DFT results

Calculations on the Al-Ni-Cu compound AlNiCu2 (Pmm2, orthorhombic) with LDA yield a volume of 11.3 Å³ per atom.